First-principles data

## cubic BAs (boron arsenide) [#216], under [221] uniaxial tensile stress
DFT (PBEsol) results
true stress at 1% elongation: 3.13 GPa
true stress at 2.5% elongation: 7.53 GPa
true stress at 5% elongation: 14.0 GPa
true stress at 7.5% elongation: 19.5 GPa
true stress at 10% elongation: 24.0 GPa
true stress at 12.5% elongation: 27.3 GPa

## Cu (copper) [#225], ordered alloy formed by replacing 1 out of every 16 Cu atoms with Ga, Cu15Ga (neutral, Im-3m), loaded in tension along [110] with the transverse and shear stresses relaxed
DFT (PBEsol) results
true stress at 1% elongation: 1.39 GPa
true stress at 2.5% elongation: 3.11 GPa
true stress at 5% elongation: 4.79 GPa
true stress at 6.2% elongation: 5.05 GPa
true stress at 7.5% elongation: 5.17 GPa
true stress at 8.1% elongation: 5.10 GPa

## cubic InAs (indium arsenide) [#216], uniaxial tension along [100] superimposed on a constant hydrostatic tensile stress of 2 GPa, other stress components relaxed, stress and strain relative to the hydrostatic state
DFT (PBEsol) results
true stress at 15% elongation: 7.88 GPa
true stress at 17.5% elongation: 9.02 GPa
true stress at 20% elongation: 10.0 GPa
true stress at 22.5% elongation: 10.9 GPa
true stress at 25% elongation: 11.5 GPa
true stress at 27.5% elongation: 11.9 GPa

## hexagonal ZnS (zinc sulfide) [#186], WZ, [10-10] tension, other σ_ij = 0
DFT (r2SCAN) results
true stress at 1% elongation: 0.96 GPa
true stress at 2.5% elongation: 2.42 GPa
true stress at 5% elongation: 4.76 GPa
true stress at 7.5% elongation: 7.04 GPa
true stress at 10% elongation: 9.10 GPa
true stress at 12.5% elongation: 10.9 GPa

## TiN [Fm-3m], ordered alloy with V on 1 of 8 Ti sites, neutral Ti7VN8 cell of symmetry Fm-3m, in tension along [100], other stresses relaxed
DFT (PBEsol) results
remark: may be of another magnetic state
true stress at 1% elongation: 5.63 GPa
true stress at 2.5% elongation: 13.0 GPa
true stress at 5% elongation: 22.7 GPa
true stress at 7.5% elongation: 29.5 GPa
true stress at 10% elongation: 33.6 GPa
true stress at 12.5% elongation: 35.3 GPa

## TiB2 [P6/mmm], AlB2-type structure, in tension along [2-1-10], other stresses relaxed
RPBE results
true stress at 15% elongation: 59.4 GPa
true stress at 17.5% elongation: 63.8 GPa

## cubic CdTe (cadmium telluride) [#216], strained along the (100) plane normal, no lateral cell relaxation
DFT (PBEsol) results
remark: past the first instability in r2SCAN
true stress at 45% elongation: 11.5 GPa
true stress at 48% elongation: 11.6 GPa
true stress at 51% elongation: 11.5 GPa
true stress at 54% elongation: 11.4 GPa
true stress at 57% elongation: 11.2 GPa

## cubic RuSi (ruthenium monosilicide) [#221], strained along the (111) plane normal, no lateral cell relaxation
DFT (r2SCAN) results
remark: past the first instability in r2SCAN
true stress at 63% elongation: 33.6 GPa
true stress at 66% elongation: 33.5 GPa
true stress at 69% elongation: 33.4 GPa
true stress at 72% elongation: 33.2 GPa

## hexagonal Pd2Si (palladium silicide) [#189], Fe2P-type, uniaxial tension along [0001], other stress components relaxed
RPBE results
remark: past the first instability in r2SCAN
true stress at 27.5% elongation: 18.2 GPa
true stress at 30% elongation: 19.0 GPa
true stress at 32.5% elongation: 19.5 GPa
true stress at 35% elongation: 20.0 GPa
true stress at 37.5% elongation: 20.2 GPa
true stress at 40% elongation: 20.4 GPa

## orthorhombic PdSi (palladium monosilicide) [#62], MnP structure with b < a < c, under uniaxial tensile stress in the [100] direction
DFT (PBEsol) results
remark: past the first instability in r2SCAN
true stress at 23.1% elongation: 14.3 GPa
true stress at 23.8% elongation: 13.8 GPa
true stress at 25% elongation: 11.1 GPa

## HfC [Fm-3m], in tension along [110], other stresses relaxed
RPBE results
true stress at 1% elongation: 4.07 GPa
true stress at 2.5% elongation: 9.86 GPa
true stress at 5% elongation: 18.6 GPa
true stress at 7.5% elongation: 26.3 GPa
true stress at 10% elongation: 32.8 GPa
true stress at 12.5% elongation: 38.3 GPa

## cubic Al (aluminum) [#225], constant hydrostatic P = 8 GPa, tension ∥ [111], other σ_ij relaxed, σ and ε referenced to the state under P alone
DFT (r2SCAN) results
remark: past the first instability in r2SCAN
true stress at 17.5% elongation: 18.0 GPa

## Mo (molybdenum) [#229], ordered alloy formed by replacing 1 out of every 16 Mo atoms with Sc, neutral Mo15Sc supercell, space group Pm-3m, uniaxial tension along [100], transverse stresses relaxed
DFT (PBEsol) results
true stress at 1% elongation: 3.61 GPa
true stress at 2.5% elongation: 8.64 GPa
true stress at 5% elongation: 16.0 GPa
true stress at 7.5% elongation: 21.6 GPa
true stress at 10% elongation: 25.9 GPa
true stress at 12.5% elongation: 27.9 GPa

## orthorhombic Ag3Sn [#59], D0a, axes ordered b < c < a, [100] tension with all other stress components relaxed to zero
DFT (r2SCAN) results
true stress at 1% elongation: 0.66 GPa
true stress at 2.5% elongation: 1.45 GPa
true stress at 5% elongation: 2.26 GPa
true stress at 7.5% elongation: 2.56 GPa
true stress at 8.8% elongation: 2.70 GPa
true stress at 9.3% elongation: 2.75 GPa

## TiSi2 [P6222], C40 structure, in tension along [0001], other stresses relaxed
DFT (r2SCAN) results
true stress at 1% elongation: 3.93 GPa
true stress at 2.5% elongation: 9.39 GPa
true stress at 5% elongation: 17.2 GPa
true stress at 7.5% elongation: 23.5 GPa
true stress at 10% elongation: 28.2 GPa

## cubic GaN (gallium nitride) [#216], under [100] uniaxial tensile stress
DFT (PBEsol) results
true stress at 30% elongation: 62.7 GPa
true stress at 32.5% elongation: 65.8 GPa

## cubic ZrN (zirconium nitride) [#225], under [211] uniaxial tensile stress
DFT (PBEsol) results
true stress at 15% elongation: 36.8 GPa
true stress at 17.5% elongation: 37.0 GPa
true stress at 20% elongation: 35.7 GPa

## hexagonal ZrB2 (zirconium diboride) [#191], AlB2-type, uniaxial tension along [2-1-10], other stress components relaxed
DFT (PBEsol) results
true stress at 1% elongation: 5.34 GPa
true stress at 2.5% elongation: 12.8 GPa
true stress at 5% elongation: 24.0 GPa
true stress at 7.5% elongation: 33.3 GPa
true stress at 10% elongation: 41.2 GPa

## tetragonal Sn (tin) [#141], tI4 β-Sn-type structure, tension along [001] under uniaxial stress
DFT (r2SCAN) results
remark: past the first instability in r2SCAN
true stress at 20% elongation: 3.62 GPa

## hexagonal Si (silicon) [#194], hexagonal-diamond structure, in tension along [0001], other stresses relaxed
DFT (r2SCAN) results
true stress at 15% elongation: 21.1 GPa
true stress at 17.5% elongation: 21.4 GPa
true stress at 20% elongation: 21.2 GPa
true stress at 22.5% elongation: 20.2 GPa

## cubic ZnSe (zinc selenide) [#216], under [110] uniaxial tensile stress
RPBE results
true stress at 30% elongation: 7.65 GPa

## CoAl [Pm-3m], in uniaxial strain normal to (100), lateral lattice held
DFT (PBEsol) results
remark: past the first instability in r2SCAN
true stress at 30% elongation: 33.6 GPa
true stress at 33% elongation: 34.9 GPa
true stress at 36% elongation: 36.1 GPa
true stress at 39% elongation: 37.1 GPa
true stress at 42% elongation: 38.0 GPa
true stress at 45% elongation: 38.7 GPa

## cubic TaC (tantalum carbide) [#225], under [110] uniaxial tensile stress
RPBE results
remark: past the first instability in r2SCAN
true stress at 10% elongation: 36.2 GPa
true stress at 12.5% elongation: 41.7 GPa
true stress at 15% elongation: 45.8 GPa
true stress at 17.5% elongation: 48.6 GPa
true stress at 20% elongation: 50.3 GPa
true stress at 22.5% elongation: 51.7 GPa

## tetragonal SiO2 (silica) [#92], α-cristobalite type, uniaxial-stress tension in the [100] direction, remaining stresses relaxed
RPBE results
true stress at 1% elongation: 0.62 GPa
true stress at 2.5% elongation: 1.64 GPa
true stress at 3.8% elongation: 2.45 GPa
true stress at 5% elongation: 3.20 GPa
true stress at 6.2% elongation: 4.69 GPa
true stress at 6.6% elongation: 5.19 GPa